Formula	Symmetry	System	Theory	Result
ordered Ge₀.₂₅Si₀.₇₅C	P3m1, no. 156	-1% isotropic strain within the (0001) plane	GGA-PBEsol	E_strain 4.074 meV per atom; direction-averaged in-plane stress σ_ip (positive for tension) -5.948 GPa
NbMoS4	P-6m2	-0.5% uniaxial strain along [11-20]	GFN1-xTB (tight binding)	theoretical bandgap energy 0.00 eV